Computed values

CHNH(ads) → CNH(ads) + H(ads) on the W(110) surface / rev-vdW-DF2 / C-H distance in the transition state (breaking bond): 1.59 Å / magnitude of the transition state's imaginary frequency (rigid slab): 893 cm-1 / net Bader charge on the adsorbate in the transition state: -1.31 e / zero-point correction to the forward barrier: -0.14 eV
the gas-phase reaction InCl2(NEtMe) → InCl(NEtMe) + Cl / a collision-limit estimate on ωB97M-V//PBE0-D3(BJ) (remark: not checked against measurements) / log10 of an upper bound on the high-pressure rate constant in s⁻¹ (200 °C): -22.7 / log10 of an upper bound on the high-pressure rate constant in s⁻¹ (300 °C): -15.6 / log10 of an upper bound on the high-pressure rate constant in s⁻¹ (400 °C): -10.6
bixbyite yttria, Si_Y-V_Y pair, charge -2, C1 symmetry, local vibrational mode: the 2nd highest of 4, mainly a stretch of O-Si / HSE06 at r2SCAN's lattice (remark: its lab check passed, but had no case like this) / harmonic wavenumber: 779 cm-1
H-terminated Si(111) (one H per surface Si atom), etch step (*Si)GeH2F + HF(g) + H2O(g) → *SiH + GeH2F2(g) + H2O(g) (HF breaking the last Ge-Si back bond, with H2O as the proton's relay), supercell cross-section 1.15 nm² / transition-state theory on r2SCAN+rVV10 (remark: this method missed its lab check on barriers) / log10 of the rate constant of crossing the barrier in s⁻¹ (from the adsorbed state, 25 °C): -19.5 / log10 of the rate constant of crossing the barrier in s⁻¹ (from the adsorbed state, 250 °C): -6.7 / log10 of the rate constant of crossing the barrier in s⁻¹ (from the adsorbed state, 600 °C): 0.1
gaseous Ge(NCO)4, name: tetrakis(isocyanato)germane / B2GP-PLYP-D3(BJ)//ωB97X-D3(BJ) (remark: not checked against measurements) / vertical ionization energy: 11.40 eV / adiabatic ionization energy: 10.90 eV / adiabatic electron affinity: 1.64 eV / anion vertical detachment energy: 3.80 eV
Al/Ru(0001) (single adatom) / PBEsol (remark: the same calculation in r2SCAN+rVV10 missed its lab check on metal adatoms) / adsorption energy from the free atom (negative if bound): -4.500 eV
gaseous MoCl4(NH2), name: amidotetrachloromolybdenum / CCSD(T)//ωB97X-D3(BJ) (remark: not checked against measurements) / adiabatic ionization energy: 8.90 eV / vertical electron affinity: 3.43 eV / adiabatic electron affinity: 3.77 eV / anion vertical detachment energy: 3.91 eV
hydroxylated m-HfO2(-111) (2.3 terminal OH and 2.3 μ-OH per nm²), band of the O-C stretch of C bonded to Mo and O (the lower in wavenumber of 2 such; one mode per cell) at the reacting site after the step Mo(CO)6 → Mo(CO)5* + CO, supercell cross-section 1.3 nm² / PBEsol (remark: the product may have lower forms) / mean length of the stretching bonds: 1.172 Å
tetragonal P42/nmc ZrO2 with Mg substituting 6.25% of the cation sites and charge-compensating vacancies on 3.12% of the O sites, zero stress, one Zr30Mg2O62 special quasirandom structure (SQS) / r2SCAN+rVV10 (remark: not checked against measurements) / shortest edge of the pseudocubic cell: 5.078 Å / middle edge of the pseudocubic cell: 5.082 Å / longest edge of the pseudocubic cell: 5.162 Å
InGaZnO4 (amorphous, low density, 4.75 g/cm³), O atom (bonded to 2 In, 1 Ga and 1 Zn; 2.71 Å from the defect) at an O vacancy holding one H (charge -1; as H on metal; the missing O was bonded to 2 In, 1 Ga and 1 Zn; nearest metals Ga at 1.7 Å, Zn at 2.6 Å, In at 2.6 Å, In at 3.0 Å and Zn at 3.4 Å) / HSE06 on r2SCAN geometries (remark: such values missed their lab check; a learned potential made the glass; it may ionize in a larger cell; metals trap two of the electrons, and in HSE06 such forms are almost never as stable as charge +1; includes a lasting rearrangement of the glass; the sign means little, as η is near 1) / quadrupole coupling C_Q of ¹⁷O: -2.74 MHz
amorphous SiO2 with 4.1 OH per nm², Si3H8 adsorbed, 1.45 nm² cell / rev-vdW-DF2//r2SCAN+rVV10 (remark: not checked against measurements; one patch of a glass that a learned potential made; the slab has a lower form) / molecular adsorption energy (negative if bound): -0.64 eV
ruthenium cluster containing 5 atoms, supported on copper(111), adsorption only, no surface reaction / r2SCAN+rVV10 (remark: this method missed its lab check; its magnetic state differs between methods) / energy of the heaped or upright form less the flat-lying form: 0.30 eV
single Sn atom on freestanding 1H-phase TaS2 monolayer with two S vacancies on opposite faces at nearest sites / rev-vdW-DF2 (remark: not checked against measurements) / barrier to pass through the sheet from where it lands: 2.15 eV
O_i in a-Ga-Zn-O (Ga:Zn = 2:1), where the defect of charge 0 is a peroxide species, each O coordinated to Ga and Zn, the first at 1.89 and 2.22 Å, the second at 1.86 and 2.05 Å, respectively / HSE06 (relaxed in HSE06) (remark: a learned potential made the glass; not checked against measurements, and a related check on crystals missed; one site in one model) / effective correlation energy U: -0.62 eV
B2 ReTi, Fuchs–Sondheimer p = 0, no grain-boundary scattering, averaged over orientations / PBEsol + a Boltzmann size-effect model (remark: not checked against measurements; its bulk resistivity comes from a calculation that missed its lab check) / square-wire resistivity at 295 K (5 nm wide): 17.4 μΩ cm / square-wire resistivity at 295 K (10 nm wide): 11.4 μΩ cm / square-wire resistivity at 295 K (20 nm wide): 8.27 μΩ cm / square-wire resistivity at 295 K (50 nm wide): 6.43 μΩ cm
platinum (Pt) in Fm-3m, #225, freestanding (111) thin film (t = 0.23 nm), thickness of 1 atomic plane / RPBE on rescaled PBEsol geometries / density of states at the Fermi level: 2.24 states/(eV atom)
the gas-phase reaction TaF4(NHtBu) → TaF4 + NHtBu / PBE0-D3(BJ) (remark: not checked against measurements) / bond dissociation enthalpy at 298 K: 373.7 kJ/mol / reaction entropy at 298 K and 1 bar: 194 J/(mol K)
(La, F) co-doped anatase TiO2 (1 La_Ti + 1 F_O in 8 f.u.), lowest-energy configuration found, zero stress, space group Cm, ideal anatase axes with a ≤ b / LDA (remark: the same calculation in r2SCAN+rVV10 missed its lab check; functionals give different space groups; the cell is polar, so this may be a frozen ferroelectric's response) / soft-mode frequency along a: 269 cm-1 / soft-mode frequency along b: 42 cm-1 / soft-mode frequency along c: 340 cm-1 / soft-mode share of the ionic permittivity along a: 0.35 / soft-mode share of the ionic permittivity along b: 0.16 / soft-mode share of the ionic permittivity along c: 0.13
a-Al2O3 (7.2 OH/nm²), full inhibitor layer of butylphosphonic acid (bound by BuPO3H2 + OH* → PC4H10O3* + H2O), 1.11 nm² periodic slab, molecular surface concentration 5.4 nm⁻² / HSE06-D3(BJ)//r2SCAN+rVV10 (remark: r2SCAN+rVV10 missed its lab check on layers' densities and losses; one patch of a glass that a learned potential made; the slab has a lower form) / mean reaction energy per molecule: -1.30 eV / reaction energy of putting back the most weakly held molecule: -1.35 eV
amorphous In-Ga-Zn oxide (In:Ga:Zn = 1:2:1), Ga atom (bonded to 4 O; 3.73 Å from the defect) at an O vacancy holding one H (charge +1; as H on metal; the missing O was bonded to 3 In and 1 Ga; nearest metals In at 1.9 Å, In at 2.5 Å, In at 2.6 Å, Ga at 2.7 Å and Zn at 3.0 Å) / r2SCAN (remark: such values missed their lab check; a learned potential made the glass; includes a lasting rearrangement of the glass) / quadrupole coupling C_Q of ⁷¹Ga: 20.2 MHz / field-gradient asymmetry η: 0.44
free-standing (111) slab of monoclinic (P21/c) Hf0.5Zr0.5O2 with 2 cation layers, alternating Hf/Zr atomic layers, clean surfaces / r2SCAN+rVV10 (remark: not checked against measurements) / spacing between cation layers 1 and 2 (counted from the surface, mean of both faces): 2.789 Å
an adlayer of atomic H on Si-terminated TaSi2(10-12), 1.53 nm² cell / rev-vdW-DF2 (remark: the surface itself rearranges; at best metastable in rev-vdW-DF2) / work function (23.6 per nm²): 4.62 eV / mean Bader charge per adsorbate (23.6 per nm²): -0.55 e
reaction CH* → C* + H* on Si-terminated Mo3Si(110) / rev-vdW-DF2 / C-H distance in the transition state (breaking bond): 1.61 Å / magnitude of the transition state's imaginary frequency (rigid slab): 1063 cm-1 / net Bader charge on the adsorbate in the transition state: -1.51 e / zero-point correction to the forward barrier: -0.13 eV
Ga13Nb5 in Cmmm, #65, after r2SCAN structural relaxation, unit cell with c < a < b / LAK / ballistic conductance per area (across the (001) plane): 0.321 ×10¹⁵ S/m² / ballistic conductance per area (across the (100) plane): 0.280 ×10¹⁵ S/m² / ballistic conductance per area (across the (010) plane): 0.165 ×10¹⁵ S/m² / ballistic conductance per area (across the (110) plane): 0.280 ×10¹⁵ S/m² / ballistic conductance per area (across the (101) plane): 0.293 ×10¹⁵ S/m² / ballistic conductance per area (across the (011) plane): 0.320 ×10¹⁵ S/m²